Calculated properties

Task: estimate the PET-MAD-S 1.6 (machine-learned potential) result for high quartz (silica) (biaxial ε∥ = +0.8%, (0001) plane).
Answer: lowest Γ-point phonon frequency excluding acoustic modes (imaginary reported as negative) -67.16 cm^-1

Task: estimate the DFT-PBEsol result for HfKLaO6Sn (P4mm) (biaxial ε∥ = +3.6%, (001) plane).
Answer: lattice strain Δd/d0 of the (001) planes -1.772 %